{"compound": "amorphous In-Ga-Zn-O (In:Ga:Zn = 4:2:3)", "system": "O atom (bonded to 1 Ga and 3 Zn; 3.11 Å from the defect) at an O vacancy holding one H (charge +1; as H on metal; the missing O was bonded to 1 In, 1 Ga and 2 Zn; nearest metals Zn at 1.9 Å, Zn at 2.0 Å, Ga at 2.9 Å, Ga at 3.0 Å and In at 3.7 Å)", "method": "r²SCAN", "remark": "such values missed their lab check; a learned potential made the glass; includes a lasting rearrangement of the glass", "quadrupole coupling C_Q of ¹⁷O [MHz]": 4.94, "field-gradient asymmetry η": 0.60}
{"compound": "amorphous In2O3 (a-In2O3)", "system": "O atom (bonded to 3 In at 2.06 to 2.13 Å), defect-free, quenched sample 1", "method": "r²SCAN", "remark": "such values missed their lab check; a learned potential made the glass", "quadrupole coupling C_Q of ¹⁷O [MHz]": 4.35, "field-gradient asymmetry η": 0.74}
{"compound": "amorphous In-Ga-Zn-O (In:Ga:Zn = 2:1:2)", "system": "O atom (of a hydroxyl; neighbours In at 2.10 Å (which has 6 O), Zn at 2.15 Å (5 O), In at 2.38 Å (5 O); H at 1.003 Å; 1.0 Å from the defect) at an O vacancy holding two H (charge +2; as one H on metal and a hydroxyl; the missing O was bonded to 2 In and 2 Zn; nearest metals In at 2.2 Å, In at 2.6 Å, Zn at 2.7 Å, Zn at 3.0 Å and In at 3.8 Å)", "method": "LAK on r2SCAN geometries", "remark": "such values missed their lab check; a learned potential made the glass; the structure isn't a minimum in HSE06; the sign means little, as η is near 1", "quadrupole coupling C_Q of ¹⁷O [MHz]": -4.33, "field-gradient asymmetry η": 1}
{"compound": "amorphous In-Ga oxide (In:Ga = 2:1)", "system": "O atom (bonded to 2 In and 2 Ga at 2.00 to 2.19 Å), defect-free, quenched sample 2", "method": "r2SCAN with semicore states", "remark": "such values missed their lab check; a learned potential made the glass", "quadrupole coupling C_Q of ¹⁷O [MHz]": -2.51}